Within SCAN, BiSc₆SbPS₃ (C2) is found to have a calculated bandgap of 0.00 eV. Within SCAN+rVV10, HgO (R3m) (on the lattice of CdO) is found to have a density of states within about 0.2 eV of the Fermi energy of 0.089 states/eV per atom.